Formula  Case  Method  Remark  Interatomic distance between bonded Si atoms [Å]  Minimum Si–Ge bond length [Å]  Largest bond length d(Si–Ge) [Å]  Silicon–silicon bond length to the adsorbed species [Å]
Si0.5Ge0.5(100)-(2×1), with one H on each dimer atom  surface Si atom (bonded to Si and 2 Ge, and to Si of the adsorbate; level with the adsorbate-free surface's top heavy atom) beside the adsorbed product of the step Si-H* + SiH3(NiPr2) → Si-SiH3* + HNiPr2, coverage 0.82 per nm²  r2SCAN+rVV10  one random arrangement of the alloy; the product may have lower forms  2.36  2.40  2.45  2.33